DFT results

1. orthorhombic silicon disulfide in Ibam, (100) biaxial strain, ε = +1.2%: PBE+D3(BJ) largest S–ligand distance in the first coordination shell 2.146 Å, strain perpendicular to the (100) plane -0.775 %